Calculated properties

Q: What does the study of adsorption in HSE06+D4 (starting from r²SCAN's structures) give for the (001) surface of Cd3TeO6 (P21/c)?
A: The adsorption energy of H by HSE06+D4 is -0.18 eV.